Calculated properties

| Crystal | Symmetry | System | Functional | Remark | Result |
|---|---|---|---|---|---|
| ScTiB₄ | P6/mmm, No. 191 | 2 + 2 superlattice | PET-OMAD-S (machine-learned potential) | - | volume 9 Å³ per atom |
| Pt₂CuAl | Cmmm, No. 65 | - | PBEsol | without LO-TO splitting | highest zone-center phonon 280 cm⁻¹ |
| Ca₃STe₂ | I4/mmm, No. 139 | - | LDA | - | hole mass (harmonic mean over directions) 0.295 m_e |
| RbLiSnCl₆ | P312, No. 149 | - | mTASK | - | computed band gap 4.6 eV |